We ran PET-OMat-S (machine-learned potential) on GaNi<sub>3</sub>Se<sub>8</sub>V (space group R3m) (remark: without LO-TO splitting) and found that its highest zone-center phonon frequency is 303 cm⁻¹.

When KCu4S3 (space group P4/mmm) (+2% biaxial strain in the (001) plane, other dimensions held) is calculated with optB88-vdW, the density of states within about 0.2 eV of the Fermi level is 0.525 states/eV per atom.